First-principles data

- triclinic SnSi₂S₅O (space group P1): PBEsol ΔH_mix relative to SnSi₂O₆ (C2) and SnSi₂S₆ (C2) -13.00 meV/atom